Calculations on HfSSe (S-Hf-Se upward) on HfSe2, AbC BaC stacked heterobilayer (sites lettered from the bottom, anions in capitals, strained to a common lattice) with DFT (LDA) (remark: not checked against measurements) yield a calculated band gap of 0.17 eV.
With rev-vdW-DF2, we obtain for (CH3)2NNH2 adsorbed on Ru(0001) precovered with 1.9 (MeCp) per nm² (1.59 nm² cell) (remark: this method missed its lab check on clean surfaces) an adsorption energy (negative if bound) of -1.28 eV.